When ZnRh$_4$Y$_2$Ge$_3$ (P$\bar{4}$m2, #115) is calculated with r2SCAN meta-GGA, the resistivity times mean free path along worst axis is 26.2 ×10⁻¹⁶ Ω m². We ran r2SCAN meta-GGA on Ir$_2$RuMn (P4/mmm, #123) and found that its resistivity times mean free path along worst axis is 17.8 ×10⁻¹⁶ Ω m². We ran r2SCAN+rVV10 on C$_{10}$H$_{11}$Cl$_2$N$_3$Pd (P$\bar{1}$, #2) and found that its nearest neighbours (C–H) is 1.08 Å, its nearest neighbours (C–N) is 1.34 Å, its nearest neighbours (Pd–C) is 1.95 Å and its nearest neighbours (Pd–Cl) is 2.33 Å. When C$_{22}$H$_{24}$La$_2$O$_{16}$ (P$\bar{1}$, #2) is calculated with r2SCAN+rVV10, the mean Bader charge (La) is 2.32 e, the mean Bader charge (H) is 0.25 e, the mean Bader charge (C) is 0.45 e and the mean Bader charge (O) is -1.29 e. When GaNi$_2$Sc (Fm$\bar{3}$m, #225) is calculated with r2SCAN meta-GGA, the absorption of a small sphere in water (400 to 700 nm) is 20 μm²/μm³ and the absorption of a small sphere in water (700 to 1350 nm) is 7.1 μm²/μm³. We ran r2SCAN+rVV10 on TiRb$_2$TeSe$_2$ (Cmcm, #63) and found that its energy above hull is 0.0 meV/atom, its cohesive energy is 3.79 eV/atom, its density is 4.23 g/cm³ and its formation energy with spin-orbit coupling is -1.370 eV/atom. We ran r2SCAN meta-GGA on Mg5TiRh6 (Cmmm) and found that its field gradient Vzz (Ti) is 0.33 ×10²¹ V/m², its field gradient's asymmetry (Ti) is 0.32, its quadrupole coupling size (Ti) is 1.98 MHz and its highest NQR line (Ti) is 0.420 MHz. We ran r2SCAN meta-GGA on Ga$_2$Cu$_2$HfY (P$\bar{6}$m2, #187) and found that its shear modulus is 66.5 GPa, its Young's modulus is 165 GPa, its Poisson ratio is 0.24, its density is 8.36 g/cm³, its hydrostatic bulk modulus is 105 GPa and its universal anisotropy index is 0.22.